Compound; Space group; System; Functional; Remark; Result
MgO; -; Ti_Mg defect, charge +2, atom: Mg with 6 O at 2.05 to 2.15 Å, 3.0 Å from the defect; r²SCAN; -; "Mg Bader charge q (ground state) 1.67 e; Δq_Bader(Mg) relative to the pristine bulk 0.00 e"
amorphous In-Ga oxide (In:Ga = 2:1); -; Ga atom (bonded to 5 O at 1.88 to 2.02 Å), defect-free, quenched sample 2; LAK on r2SCAN geometries; "such values missed their lab check; a learned potential made the glass; the sign means little, as η is near 1"; ⁷¹Ga quadrupolar coupling constant C_Q 6.8 MHz
a free-standing (10-10) film of 5 cation layers cut from wurtzite (P63mc) GaN; -; bare; one-shot HSE06 on r2SCAN+rVV10 orbitals and geometries; "not checked against measurements; the k-mesh can miss a band edge"; EA (bulk band edge, mean of both faces) 3.45 eV
single Cu adatom on monolayer MoS2 under 1.5% of biaxial tension; -; -; rev-vdW-DF2; the same calculation in r2SCAN+rVV10 missed its lab check on metal adatoms; adsorption energy relative to the free atom (negative = bound) -1.451 eV
the gas-phase dissociation Al(MeCp)Me2 → AlMe2 + MeCp; -; -; r2SCAN-D4//ωB97X-D3(BJ); not checked against measurements; ΔE_diss(0 K) 3.16 eV
Ti; P63/mmc, No. 194; substitutional Mn solute on the Ti site at the (0001) deformation fault (I2); PBEsol on r2SCAN geometries; not checked against measurements; "segregation energy at the site closest to the fault plane (negative = bound) -0.038 eV; ΔE_seg (most favorable site near the fault, negative = segregation favored) -0.097 eV"
gas-phase dissociative electron attachment e⁻ + ZrCpBr2 → ZrCpBr⁻ + Br; -; -; ωB97M-V//ωB97X-D3(BJ); "not checked against measurements; a ground state's spin is unsure"; thermochemical reaction threshold ΔE(0 K) 3.67 eV
sphalerite-type Ga0.75Sc0.25N with B occupying 16.7% of the cation sublattice; -; fully relaxed Ga28Sc12B8N48 supercell, one special quasi-random structure; r2SCAN+rVV10; not checked against measurements; relative energy with respect to the wurtzite phase 27.6 meV per formula unit
amorphous indium gallium zinc oxide with an atomic ratio of In:Ga:Zn = 1:1:2; -; "Zn atom (bonded to 4 O; 3.92 Å from the defect) at an O vacancy (charge 0; the missing O was bonded to 2 In and 2 Zn; nearest metals Zn at 1.7 Å, In at 1.8 Å, In at 2.5 Å, Zn at 2.6 Å and Zn at 3.5 Å)"; LAK on r2SCAN geometries; "such values missed their lab check; a learned potential made the glass"; nuclear quadrupole coupling constant C_Q of ⁶⁷Zn 20.5 MHz
a-SiO2 with a surface OH coverage of 4.1 per nm²; -; "reaction [C11H19O2]* + MoCl5 → Cl* + [C11H19O2]MoCl4 at a full inhibitor layer of 2,2,6,6-tetramethyl-3,5-heptanedione (enol) (bound by Hthd + OH* → C11H19O2* + H2O; 1.4 per nm²), 1.45 nm² supercell"; optB88-vdW//r2SCAN+rVV10; "not checked against measurements; from a constrained structure, not a true saddle; one patch of a glass that a learned potential made; the reference layer relaxed to a lower form; the slab has a lower form"; "ETS − E(separated reactants) 3.13 eV; ΔE‡ (from the adsorbed state) 4.00 eV"
SiClI* ⟶ SiI* + Cl* dissociation on the mixed Ru/Si-terminated (110) facet of RuSi (CsCl type); -; -; r2SCAN+rVV10//rev-vdW-DF2; the same calculation in rev-vdW-DF2 missed its lab check; activation barrier relative to the adsorbed reactant 0.57 eV
SnCl(CO)⁺ + Cl + 2e⁻ channel in electron ionization of gaseous SnCl2(CO); -; -; ωB97M-V//ωB97X-D3(BJ); not checked against measurements; thermochemical reaction threshold ΔE(0 K) 10.79 eV